First-principles data

When the Hᵢ–Hᵢ center in AlN (charge -1, spin 1/2, about C3v symmetry, nucleus: Al with 4 N at 1.88 to 1.89 Å, 3.83 Å from the atom with the most spin, mean of 3 alike) is calculated with PBEsol on HSE06 geometries (remark: this charge is never the stable one), the quadrupole coupling constant CQ(²⁷Al) is 0.58 MHz and the N↑ − N↓ in the atom's Voronoi cell is 0.004 electrons.
When the V_O–Ge_Al center in α-Al₂O₃ (charge -2, spin 1/2, about C1 symmetry, nucleus: Al with 5 O at 1.84 to 2.03 Å, 2.68 Å from the atom with the most spin) is calculated with PBEsol on HSE06 geometries, the quadrupole coupling constant CQ(²⁷Al) is -4.44 MHz and the N↑ − N↓ in the atom's Voronoi cell is 0.060 electrons.